{"formula": "Ga5Cu", "sg": "Cmmm", "xc": "DFT-r2SCAN", "calculated band gap [eV]": 0.00}
{"formula": "KSb2Cl7", "sg": "P-1", "xc": "r2SCAN+rVV10", "distance to the next valence band [eV]": 0.00}
{"formula": "FeTi2Zr", "sg": "P4/mmm", "xc": "DFT-r2SCAN", "mean Bader basin volume (Zr) [Å³]": 21.9, "mean Bader basin volume (Ti) [Å³]": 13.2, "mean Bader basin volume (Fe) [Å³]": 18.8}
{"formula": "Mg2Hf3Pt3", "sg": "P63/mcm", "xc": "DFT-r2SCAN", "mean Bader basin volume (Mg) [Å³]": 5.5, "mean Bader basin volume (Hf) [Å³]": 15.5, "mean Bader basin volume (Pt) [Å³]": 29.8}
{"formula": "CsRbMgPb", "sg": "Ama2", "xc": "DFT-r2SCAN", "calculated least direct gap [eV]": 0.34, "calculated band gap with spin-orbit coupling [eV]": 0.13}
{"formula": "Mn2Pr3Sb3O14", "sg": "R-3m", "xc": "r2SCAN+U", "hole mass (in the ab plane) [m_e]": 13, "hole mass (along c) [m_e]": 4.7}
{"formula": "AlNbZr2", "sg": "P4/mmm", "xc": "DFT-r2SCAN", "interband ε2 (3 eV)": 18, "interband ε2 (5 eV)": 9.1}
{"formula": "Hf2Rh5GaB2", "sg": "P4/mbm", "xc": "DFT-r2SCAN", "nearest neighbours (Rh–B) [Å]": 2.22, "nearest neighbours (Hf–B) [Å]": 2.59, "nearest neighbours (Rh–Ga) [Å]": 2.62}